First-principles data

Li5BiO (P212121) / r²SCAN / calculated band gap: 1.62 eV
B4CN4 (P-3m1) / r²SCAN+rVV10 / formation energy: -1.25 eV/atom